crystal & space group & system & method & electronic DOS in a window of about ±0.4 eV centered on the Fermi energy [states/eV per atom] \\
\hline
Al10MoNb & No. 148 & - & rev-vdW-DF2 & 0.232 \\
Si4Sn3 & No. 160 & silicon-site aluminum (Al_Si) (site 1 of 8), 4.17% Al-doped & vdW-DF-cx & 0.178 \\
B6Mo5 & No. 65 & - & PBE & 0.413 \\
HfNiSi2 & No. 31 & - & rVV10 & 0.308 \\